Simulation summary

formula  system  functional  remark  result
non-crystalline In-Ga oxide of metal composition In:Ga = 2:1  In atom (bonded to 6 O; 3.96 Å from the defect) at an O vacancy holding one H (charge +1; as H on metal; the missing O was bonded to 2 In and 2 Ga; nearest metals In at 1.9 Å, Ga at 2.0 Å, In at 2.1 Å, Ga at 2.9 Å and Ga at 3.6 Å)  HSE06 on r2SCAN geometries  such values missed their lab check, which had only other elements; a learned potential made the glass; includes a lasting rearrangement of the glass  QCC C_Q for In-115 150 MHz
amorphous In-Ga-Zn-O (In:Ga:Zn = 3:1:1)  In atom (bonded to 4 O and 1 H; to 5 O without the defect; 2.02 Å from the defect) at an O vacancy holding two H (charge +2; as one H on metal and a hydroxyl; the missing O was bonded to 2 In and 1 Ga; nearest metals Ga at 1.7 Å, In at 2.3 Å, In at 2.9 Å, In at 3.3 Å and Zn at 3.4 Å)  HSE06 on r2SCAN geometries  such values missed their lab check, which had only other elements; a learned potential made the glass; includes a lasting rearrangement of the glass  QCC C_Q for In-115 -340 MHz
non-crystalline In-Zn oxide of metal composition In:Zn = 5:1  In atom (bonded to 5 O and 1 H; to 5 O without the defect; 2.00 Å from the defect) at an O vacancy with one H 4.1 Å away (charge +1; as H on metal; the missing O was bonded to 4 In; the metals nearest to the vacant site are In at 2.2 Å, In at 2.3 Å, In at 2.5 Å, In at 2.7 Å and Zn at 2.9 Å)  DFT-r2SCAN  such values missed their lab check, which had only other elements; a learned potential made the glass  QCC C_Q for In-115 -61 MHz; EFG tensor asymmetry 0.88